DFT results

Within rev-vdW-DF2, the reaction hfac* + N2H4* → Hhfac* + NH2NH* on Rh(100) (Hhfac: hexafluoroacetylacetone (enol), hfac: hexafluoroacetylacetonate) (remark: not checked against measurements) is found to have a reaction energy (each species adsorbed separately) of -0.39 eV.

Within rev-vdW-DF2, the reaction cyclo[C(O)CCCHCHCH]* → CCCHCHCHCO* on Ir(100) (remark: not checked against measurements) is found to have a reaction energy (each species adsorbed separately) of -0.73 eV.